Computed values

When Ba<sub>4</sub>IrO<sub>6</sub> (R-3c, No. 167) is calculated with r2SCAN meta-GGA, the elongation of the crystal's equilibrium form is 1.345, the ECS flatness is 1, the Wulff area ratio A<sub>hkl</sub>/A<sub>total</sub> for the dominant form is 39 %, the average surface energy of the equilibrium crystal shape is 0.78 J m-2, the formation energy ΔE<sub>f</sub> for a 5 nm crystallite is -2.274 eV/atom and the particle sphericity from the Wulff construction is 0.93.
When Ca<sub>3</sub>Mo<sub>2</sub>O<sub>7</sub> (Cc, No. 9) is calculated with r2SCAN+U, the V/N is 12.7 Å³ per atom.